Calculated properties

Within r2SCAN+rVV10, a surface Co atom (bonded to 7 Si, and to Si of the adsorbate; 0.5 Å below the adsorbate-free surface's top heavy atom) beside reacted SiH3(NEt2) (split into C4H12NSi (on Co and Si) and H (on Co and Si)) on clean Si-Co-Si trilayer-terminated CoSi₂(111) (areal coverage of 0.91 per square nanometer) (remark: other products may be lower) is found to have a smallest bond length d(Co–Si) of 2.22 Å, a distance from Co to its farthest bonded Si neighbor of 2.43 Å and a cobalt–silicon bond distance to the adsorbate of 2.25 Å.